Compound  Symmetry  System  Theory  Remark  Result
ZrSe2I2  C2/m  sheet, 3 layers  HSE06+D3  -  electron affinity 4.22 eV
BaGa3Si (barium gallium silicide)  I4mm, no. 107  neutral Si-on-Ga antisite defect (4-fold site), 45-atom cell, from the pure elements  r2SCAN+SOC  doubtful: it includes the strain energy of another functional's geometry  defect formation energy 0.71 eV
Hg3ZnS4 (mercury zinc sulfide)  Cm, no. 8  (010) surface, 8.1 Å film  HISS+SOC  -  computed band gap 2.25 eV
FrAgSnCl5F  P1, no. 1  -  r2SCAN+SOC  -  energy of mixing from FrAgSnF6 and FrAgSnCl6 in the P312 structure -18.64 meV/atom
L10 PdCd  -  (110) surface, 4.2 Å film  r²SCAN  -  density of states within about 0.2 eV of the Fermi level 0.369 states/eV per atom
Sc5SnBi4  I4/m  (100) surface, 9.4 Å film  MACE-MPA-0 (machine-learned potential)  -  surface energy 0.69 J/m²
Ag2CuSnSe4 (silver copper tin selenide)  I-42m, no. 121  (100) surface, 14.2 Å film  PBEsol  -  density of states within about 0.2 eV of the Fermi level 0.474 states/eV per atom
Y3Cu2Al intermetallic  P4/mmm, no. 123  neutral vacancy on the Y sublattice (14-fold site), 24-atom cell  r²SCAN  -  mean outward shift of the defect site's first shell of neighbours -0.069 Å; largest shift of a host atom 0.604 Å
Ni4AuGa3  P4/mmm  neutral Au vacancy, 32-atom cell  MS-PBEl  -  density of states within about 0.4 eV of the Fermi level 0.507 states/eV per atom
Os2SiGe  P21  -  r²SCAN  doubtful  mean electron mass 1.35 electron masses
Zr2AgAl2 intermetallic  P4/mbm, no. 127  -  vdW-DF3-opt2  -  density of states within about 0.2 eV of the Fermi level 0.464 states/eV per atom
T′-lanthanum cuprate  I4/mmm, no. 139  C substituting for O (6-fold site), 1 in 20  PBEsol  -  density of states within about 0.4 eV of the Fermi level 0.229 states/eV per atom